orthorhombic CuGe₂P₃ (Imm2, orthorhombic) | LDA | density of states within about 0.2 eV of the Fermi level: 0.073 states/eV per atom
Cd3HgTe4 (R3m), +0.75% uniaxial strain along [1-100] | PBEsol (remark: without LO-TO splitting) | highest zone-center phonon frequency: 154 cm-1
TaW3Mo4 (Pmmm), on the lattice of TaV3Mo4 | r²SCAN+SOC (remark: doubtful) | density of states within about 0.2 eV of the Fermi level: 0.449 states/eV per atom
tetragonal Cu₂TlAlS₄ (I4̄, tetragonal) | SevenNet-l3i5 (machine-learned potential) | formation energy: -0.5 eV/atom
MgZn4O5 (I4/m) | SevenNet-l3i5 (machine-learned potential) | volume: 10 Å³/atom
tetragonal CsK₃Te₂ (P4̄m2, tetragonal) | HSE06 | calculated smallest direct gap: 2.783 eV
Ga5AlSb6 (P3m1) | r²SCAN+D4 | calculated band gap: 0.5 eV
orthorhombic KAlO₂ (Pna2₁, orthorhombic) | MACE-MPA-0 (machine-learned potential) (remark: without LO-TO splitting) | highest zone-center phonon frequency: 875 cm-1
GeSeTe (P21/m) | rVV10 | highest zone-centre vibration of the computed cell: 212.0 cm⁻¹
cubic Cr₂Rh (Fd3̄m, cubic) | SevenNet-l3i5 (machine-learned potential) | lowest optical phonon at the zone centre (negative if imaginary): 154.5 cm⁻¹
monoclinic In₂AlPSb₂ (Cm, monoclinic), at a pressure of 4 GPa | LAK | calculated band gap: 1.3 eV
Pt2Au (I4/mmm) | LDA | density of states within about 0.2 eV of the Fermi level: 1.233 states/eV per atom | mean Fermi velocity: 3.651 10⁵ m/s
trigonal LaYO₃ (P3̄m1, trigonal), uniaxial [0001] strain of -1% | r²SCAN | mean transverse strain: 0.256 %
cubic Ba₂AlNbO₆ (Fm3̄m, cubic) | LDA | hole mass (harmonic mean over directions): 1.149 m_e | shear modulus (Hill average): 112.8 GPa | Young's modulus (Hill average): 281.9 GPa | elastic constant C11: 298.8 GPa | elastic constant C12: 131.5 GPa | elastic constant C44: 137.8 GPa
rhombohedral ZnAlAsS (R3m, rhombohedral) | PBEsol (remark: doubtful) | mean electronic relative permittivity: 7.747 | long-wavelength refractive index (mean over directions): 2.783
hexagonal CaYPt₄In₂ (P6̄m2, hexagonal) | PET-OMat-S (machine-learned potential) | volume: 21 Å³/atom